DFT results

Cd4ZnSTe4 in R3m, (11-20) face, d_slab = 8.9 Å
functional: Stillinger-Weber (force field)
specific surface energy: 0.62 J/m^2

LiScSi2O6 in C2/c, (001) face, d_slab = 5.0 Å
functional: MACE-MPA-0 (machine-learned potential)
specific surface energy: 1.34 J/m^2

Ga3PAs2 in Cmc2_1, (110) face, d_slab = 11.6 Å
functional: r²SCAN
specific surface energy: 0.68 J/m^2

LiCdBO3 in P-1, (001) face, d_slab = 11.0 Å
functional: BEEF-vdW
remark: doubtful: it includes the strain energy of another functional's geometry
specific surface energy: 0.35 J/m^2

Y3ScC2Se2 in P3m1, (11-20) face, d_slab = 3.7 Å
functional: LDA
remark: doubtful: it includes the strain energy of another functional's geometry
specific surface energy: 1.21 J/m^2

LaPdHg in P-62m, (10-10) face, d_slab = 6.7 Å
functional: GGA-PBEsol
specific surface energy: 1.20 J/m^2

Co3AgCu2 in P3m1, (11-20) face, d_slab = 6.4 Å
functional: PET-OMat-S (machine-learned potential)
specific surface energy: 1.57 J/m^2

Ti4BiN2S in P-6m2, (11-20) face, d_slab = 4.8 Å
functional: WC
remark: doubtful: it includes the strain energy of another functional's geometry
specific surface energy: 1.69 J/m^2

Y5Au4Al in P4/mmm, (110) face, d_slab = 5.0 Å
functional: HSE
remark: doubtful: it includes the strain energy of another functional's geometry
specific surface energy: 1.10 J/m^2

HfAu2Zn in Fm-3m, (110) face, d_slab = 4.6 Å
functional: HSE
remark: doubtful: it includes the strain energy of another functional's geometry
specific surface energy: 1.20 J/m^2

Ti2Al in Pnma, (010) face, d_slab = 9.0 Å
functional: HSE
remark: doubtful: it includes the strain energy of another functional's geometry
specific surface energy: 2.19 J/m^2

InAlO3 in R3c, (11-20) face, d_slab = 7.7 Å
functional: PBEsol+D3(BJ)
remark: doubtful: it includes the strain energy of another functional's geometry
specific surface energy: 1.97 J/m^2

YZrAs in I4/mmm, (100) surface, 8.1 Å film
functional: GGA-PBEsol
specific surface energy: 1.56 J/m^2

Sr2Ti2AsSbOF2 in I4mm, (100) face, d_slab = 8.1 Å
functional: HSE
remark: doubtful: it includes the strain energy of another functional's geometry
specific surface energy: 0.92 J/m^2

Sr2NH in R-3m, (10-10) face, d_slab = 6.5 Å
functional: GGA-PBEsol
specific surface energy: 1.08 J/m^2

PdAgF4 in P21/c, (001) surface, 8.4 Å film
functional: r²SCAN
specific surface energy: 0.40 J/m^2

CaPd4Ge2 in P4_2/mnm, (001) face, d_slab = 3.9 Å
functional: HSE
remark: doubtful: it includes the strain energy of another functional's geometry
specific surface energy: 1.30 J/m^2

Y3PtIn5 in P-62m, (10-10) face, d_slab = 12.8 Å
functional: HSEsol
remark: doubtful: it includes the strain energy of another functional's geometry
specific surface energy: 1.20 J/m^2

ordered PbS0.5Se0.5 in I4_1/amd, (101) face, d_slab = 10.7 Å
functional: r²SCAN
specific surface energy: 0.27 J/m^2

Mn2Ge in I4/mmm, (001) face, d_slab = 12.3 Å
functional: r²SCAN
specific surface energy: 0.86 J/m^2

Hf2WSi2 in P4/mbm, (101) face, d_slab = 13.0 Å
functional: r2SCAN+rVV10+SOC
remark: doubtful: it includes the strain energy of another functional's geometry
specific surface energy: 2.96 J/m^2

InGa2As2Sb in I-4m2, (100) face, d_slab = 8.4 Å
functional: optPBE-vdW
remark: doubtful: it includes the strain energy of another functional's geometry
specific surface energy: 0.56 J/m^2

Y3Sb2Te in P-3m1, (10-10) face, d_slab = 11.2 Å
functional: PET-OMat-S (machine-learned potential)
specific surface energy: 1.18 J/m^2

CoNiCu4 in R-3m, (11-20) surface, 5.7 Å film
functional: SevenNet-l3i5 (machine-learned potential)
specific surface energy: 1.21 J/m^2